the reaction CF2C(O)O* → CFC(O)O* + F* on Ir(111); harmonic transition-state theory on rev-vdW-DF2 (remark: this method missed its lab check on barriers); decadic logarithm of the forward rate coefficient in s⁻¹ at 200 °C 8.4; decadic logarithm of the forward rate coefficient in s⁻¹ at 300 °C 9.3; decadic logarithm of the forward rate coefficient in s⁻¹ at 400 °C 9.9; 300 °C reverse rate constant per site at unit coverages, log10(k/s⁻¹) 7.9
reaction Al(CH3CH(CH2)CH3)(Cp)* → Al(CH3CH(CH2)CH3)* + (Cp)* on Al-terminated Al3Ta(110); optB88-vdW//rev-vdW-DF2 (remark: this method puts whole depositions too far uphill); reaction energy with each species adsorbed separately 0.07 eV
clean C54-TiSi₂(001) surface, reaction SiMe2(NMe2)2 → C6H17N2Si* + H* (by C-H scission; SiMe2(NMe2)2 = bis(dimethylamino)dimethylsilane), 1.57 nm² surface unit cell, gas-phase pressure of 10 Pa; transition-state theory on rev-vdW-DF2//r²SCAN+rVV10 (remark: this method missed its lab check on sticking probabilities; other bonds change too; the slab has a lower form); log10 of the rate constant of the reverse reaction in s⁻¹ at 250 °C 9.7
the aqueous cleavage of the Si-O bond of Si(NH2)3-OSiH3 (a cluster model of silicon oxynitride) by water (helped by H3PO4), 3 further explicit waters, etchant at 1 mol/L, associative path; PBE0-D3(BJ)/SMD//B3LYP-D4 (remark: this method missed its lab check; the change with temperature is unreliable; probably overstates the barrier, as another protonated group would leave first); log₁₀(k_TST/s⁻¹) per bond (80 °C, [etchant] = 1 M) -1.7; log₁₀(k_TST/s⁻¹) per bond (160 °C, [etchant] = 1 M) 1.0
amorphous Al2O3 with 7.2 OH per nm², WOCl4 adsorbed, 1.11 nm² cell; r²SCAN+rVV10 (remark: includes a surface proton's move; one patch of a glass that a learned potential made; the slab has a lower form); adsorption-induced dipole moment per cell, positive if its positive end points away from the surface -0.29 e Å; vibrational zero-point term in the adsorption energy 0.08 eV; harmonic entropy change of adsorption, ΔS_ads(250 °C, 1 bar) -194 J/(mol K)
2H-molybdenum diselenide (P6₃/mmc), Na interstitial defect (Naᵢ); HSE06 + a hydrogenic model with r²SCAN's band mass (remark: a lower state may be missing; this method missed its lab check); ε(+/0) − E_v 1.36 eV; E_c − ε(+/0) 0.05 eV
methylated a-SiO₂ (SiOCH model) with 2.8 Si-CH₃ and 1.4 OH per nm², SiHCl3 adsorbed, 1.45 nm² surface unit cell, gas-phase pressure of 10 Pa; transition-state theory on r²SCAN+rVV10 (remark: not checked against measurements; one patch of a glass that a learned potential made; the slab may have a lower form); log10 of the equilibrium site occupancy (fraction of sites) by the intact molecule at 250 °C, neglecting reactions -7.9
OH on HfN(100) with mixed Hf/N termination, surface cell area 1.03 nm²; optB88-vdW//rev-vdW-DF2 (remark: not checked against measurements; the surface itself rearranges; lies above a mixture of thinner and denser layers in rev-vdW-DF2; the program warned about an electronic state); mean formation energy per adsorbate at 10.7 per nm², against H₂O(g) and H₂(g) -1.89 eV
reactant complex of the gas-phase oxygen transfer Ir(EtCp) + N2O → IrO(EtCp) + N2, total spin 1; PW6B95-D3(BJ)//ωB97X-D3(BJ) (remark: not checked against measurements; strong spin-orbit coupling is left out); relative enthalpy at 298 K (vs. separated reactants) -132.0 kJ/mol
gaseous AsCl2(NEt2), name: dichloro(diethylamino)arsine; ωB97X-D3(BJ); Hirshfeld charge on As 0.35 e; minimum Hirshfeld charge on a single Cl atom -0.18 e; most positive stockholder (Hirshfeld) charge of any Cl atom -0.15 e; stockholder (Hirshfeld) charge of the diethylamido ligand -0.02 e
electron-impact cracking of CHClBr₂ gas to CClBr₂⁺ + H + 2e⁻; CCSD(T)//ωB97X-D3(BJ); thermodynamic threshold (T = 0 K) 11.87 eV
second transition state in the aqueous cleavage of the Hf-O bond of Hf(OH)3-OTi(OH)3 (a cluster model of doped or mixed HfO2) by HF2⁻, 3 further explicit waters, etchant at 1 mol/L, a path on which the metal first binds the new group; at this point: Hf-F forms; B3LYP-D4/C-PCM; distance between the central Hf and the leaving O 2.049 Å; magnitude of the imaginary wavenumber 104 cm-1; Hf···F distance for the bond being formed 3.079 Å; attack angle relative to the bond to the leaving group 77 deg
Si0.5Ge0.5(100)-(2×1), with one Cl on each dimer atom, etch step (*Ge)GeCl3 + *Ge-Cl → *Ge + *Ge + GeCl4(g) (GeCl4 leaving, with a neighbour's Cl; once the site has reacted with 2 Cl2), at a site where one Ge atom starts bonded to Cl at 2.24, Si at 2.38, Si at 2.38, Si at 2.43 Å, 1.22 nm² cell; transition-state theory on HSE06-D3(BJ)//r²SCAN+rVV10 (remark: r2SCAN+rVV10 missed its lab check on barriers; a lower path may exist; includes the strain of a crowded layer; one random arrangement of the alloy); log10(k/s⁻¹) from an intermediate at 25 °C 1.5; log10(k/s⁻¹) from an intermediate at 250 °C 6.3; log10(k/s⁻¹) from an intermediate at 600 °C 8.9
individual Pb atom on a free-standing 1H-WSe₂ membrane with a single-atom W vacancy; HSE06+rVV10 on r²SCAN+rVV10 geometries (remark: not checked against measurements; assumes that the spin changes freely; leaving the opening costs more); penetration barrier through the sheet from the most stable site 1.65 eV
Hf₀.₅Zr₀.₅O₂ (orthorhombic, (100) orientation) on SiO₂ (amorphous), Hf atom (bonded to 6 O at 1.93 to 2.31 Å; 2.0 Å from the defect's centre; 1.4 Å into the orthorhombic Hf0.5Zr0.5O2 from the interface) at an O vacancy (charge 0; 1.8 Å into the orthorhombic Hf0.5Zr0.5O2 from the interface) in a stack; PBEsol ΔSCF on HSE06 geometries (remark: atoms' shifts narrowly missed their lab check; one small model of the interface; the alloy is an ordered stand-in; the frozen core made Hf's shifts 21% too large in test molecules); core-level Hf 4f binding-energy shift (relative to the mean line inside the orthorhombic Hf0.5Zr0.5O2 without the defect) -0.53 eV; initial-state part of the Hf 4f shift (relative to the mean line inside the orthorhombic Hf0.5Zr0.5O2 without the defect) -0.18 eV; final-state (screening) component of the Hf 4f binding-energy shift with respect to the mean peak position inside the orthorhombic Hf₀.₅Zr₀.₅O₂ without the defect -0.35 eV
cleavage of AlH(CH₃)Br* into AlHBr* and CH₃* on γ-TiAl(110) terminated by Al; harmonic transition-state theory on RPBE//rev-vdW-DF2; decadic logarithm of the forward rate coefficient in s⁻¹ at 200 °C 7.9; decadic logarithm of the forward rate coefficient in s⁻¹ at 300 °C 8.7; decadic logarithm of the forward rate coefficient in s⁻¹ at 400 °C 9.2; 300 °C reverse rate constant per site at unit coverages, log10(k/s⁻¹) 10.6; common logarithm of the reaction probability per molecule striking the surface from the gas at 300 °C 0.0
hydroxylated hexagonal La₂O₃(0001) at a coverage of 10.0 OH per nm², reaction O-H* + AlMe2(OiPr) → O-AlMe(OiPr)* + CH4 (first ligand exchange), 1.20 nm² surface cell; r²SCAN+rVV10; net Bader charge of the reacting O atom at the saddle point -1.46 e; net Bader charge of the reacting H atom at the saddle point 0.52 e; net Bader charge of the reacting Al atom at the saddle point 2.51 e; net Bader charge of the reacting C atom at the saddle point -0.52 e
gaseous Si(NSi2H6), name: (disilylamido)silicon; ωB97M-V without VV10//ωB97X-D3(BJ); permanent dipole moment 0.70 D
amorphous In-Ga-Zn-O (In:Ga:Zn = 1:3:2), Zn atom (neighbours O at 1.94, 2.02, 2.05 and 2.13 Å; nearest metal Ga at 2.95 Å; 1.86 Å from the defect) at an O vacancy (charge +1; the missing O was bonded to 2 Ga and 1 Zn; nearest metals Ga at 1.6 Å, Zn at 1.9 Å, Ga at 2.5 Å, Ga at 3.0 Å and In at 3.5 Å); HSE06 on r²SCAN geometries (remark: a learned potential made the glass; it may ionize in a larger cell; this form is never the stable one in HSE06); local s spin magnetization inside the PAW sphere 0.012 electrons; atomic p spin population (PAW sphere) 0.010 electrons; spin-up minus spin-down d occupation in the atom's PAW sphere 0.005 electrons
aqueous-phase ligand substitution step [TiOF₂(OH)₂]²⁻ + HF ⇄ [TiOF₃(OH)]²⁻ + H₂O; PBE0-D3(BJ)/SMD//B3LYP-D4 with 12 explicit outer waters (remark: not checked against measurements, and ωB97M-V/SMD's mean absolute error on binding constants is 1.8 log units); log K value for the reaction at 25 °C 6.1
reaction Ru(acac)* → Ru(CH3C(O)CHC(CH2)O)* + H* on Ru(0001), acac: acetylacetonate; RPBE//rev-vdW-DF2 (remark: this method puts whole depositions too far uphill); reaction energy with each species adsorbed separately 0.11 eV
brookite TiO₂(100) (Pbca, free-standing slab, 6 cation layers), indexing cell: 9.2 × 5.4 × 5.1 Å, adsorbate: O (as peroxide), coverage per face: 1 O per 28 Å² cell; r²SCAN+rVV10 (remark: not checked against measurements); average cation Bader charge in cation layer 1 from the surface (averaged over both surfaces) 2.24 e; average cation Bader charge in cation layer 2 from the surface (averaged over both surfaces) 2.35 e; average cation Bader charge in cation layer 3 from the surface (averaged over both surfaces) 2.35 e
Cu at the Mo/SiO₂ coincidence phase boundary, (110) plane of Mo against the O-terminated (0001) plane of α-quartz SiO₂, most stable interstitial site, 1.19 nm² per solute atom, 17:6 coincidence of surface unit cells, 4.7° in-plane rotation, strain in SiO₂ of -0.9% and -4.3%; r2SCAN (remark: not checked against measurements; an idealized interface, with no sites tried inside the SiO2; the partner has distorted); impurity segregation energy with respect to the substitutional position in bulk Mo (negative = attractive) -1.37 eV
SiBr₂ + O⁻ channel of DEA to gaseous SiOBr₂; ωB97M-V//ωB97X-D3(BJ) (remark: not checked against measurements); thermodynamic threshold (T = 0 K) 3.88 eV
4H-silicon carbide, Mn incorporated on the Si sublattice (Mn_{Si}), 4H, site Si_k, q = -2, 2S = 5, n_def = 1 × 10²⁰ cm⁻³, no phonon-carrier scattering; PBEsol (partly with r²SCAN force constants) + T-matrix and Boltzmann transport (remark: the same calculation in r2SCAN missed its lab check on dopants that give free carriers; the defect's scattering is probably a little low; leaves out scattering by the defect's spin or reorientation); avg. phonon-defect scattering rate (ΔIFC only, f = 2 THz) 0.13 ns⁻¹; avg. phonon-defect scattering rate (ΔIFC only, f = 3 THz) 0.71 ns⁻¹; avg. phonon-defect scattering rate (ΔIFC only, f = 4 THz) 2.6 ns⁻¹; avg. phonon-defect scattering rate (ΔIFC only, f = 6 THz) 38 ns⁻¹; avg. phonon-defect scattering rate (ΔIFC only, f = 8 THz) 130 ns⁻¹; avg. phonon-defect scattering rate (ΔIFC only, f = 12 THz) 90 ns⁻¹
SiCl2SiCl3 adsorbed on Co/Si-terminated CoSi2(110); rev-vdW-DF2; adsorbate net charge from Bader charge analysis -0.20 e; adsorbate-induced work function change, one adsorbate per 1.21 nm² 0.34 eV; top harmonic vibrational frequency of the adsorbed species 568 cm-1
low-density amorphous InGaZnO₄ (5.24 g/cm³), Ga atom (neighbours O at 1.82, 1.84 and 1.86 Å; H at 1.60 Å; nearest metal Ga at 3.09 Å; 1.6 Å from the defect) at an O vacancy holding one H (charge +1; as H on metal; the missing O was bonded to 2 In and 1 Ga; nearest metals Ga at 1.8 Å, In at 2.3 Å, In at 2.4 Å, Ga at 3.3 Å and In at 3.4 Å); HSE06 on r²SCAN geometries (remark: such values missed their lab check; a learned potential made the glass); quadrupole interaction constant C_Q of the ⁷¹Ga nucleus 15.6 MHz; electric field gradient asymmetry parameter 0.87
one added water molecule (whole or as two hydroxyls) in amorphous In-Ga-Zn oxide (In:Ga:Zn = 2:3:1), at a site beside a void where it rests at charge 0 as two hydroxyls, with O bonded to Ga at 2.03 Å, In at 2.29 Å, In at 2.57 Å, and O bonded to Zn at 2.08 Å, In at 2.16 Å, Ga at 2.28 Å; HSE06 (relaxed in HSE06) (remark: a learned potential made the glass; not checked against measurements, and a related check on crystals missed; one site in one model); relative energy of the two-OH form (intact molecule taken as zero) -0.46 eV
gaseous [Ca(OiPr)2]2; PBE0-D3(BJ); r_min(Ca–O), centre to ligand 2.040 Å; upper end of the range of central Ca to ligand O distances 2.347 Å; IAO net atomic charge on the central calcium atom 1.80 e; Bader charge of the central Ca atom 1.62 e; distance between the two central atoms 2.984 Å
amorphous In-Ga-Zn-O (In:Ga:Zn = 2:1:1), O atom (bonded to 1 In and 2 Ga at 1.83 to 2.27 Å), non-defective cell, melt-quench realization 5; r²SCAN with semicore states (remark: such values missed their lab check; a learned potential made the glass); ¹⁷O quadrupole coupling C_Q (eQV_zz/h) 4.14 MHz
a single Pd adatom on Mo(110); RPBE (remark: the same calculation in r2SCAN+rVV10 missed its lab check on barriers); lowest-barrier direction's hop activation energy 0.390 eV
(0001) face of beta-Si₃N₄ carrying 6.0 silicon-hydrogen bonds and 6.0 NH groups per square nanometre, reaction Si-H* + BuSH → Si-SBu* + H2 (BuSH = butanethiol), 1.50 nm² supercell; r²SCAN+rVV10; S–Si bond length of the newly formed bond in the product 2.16 Å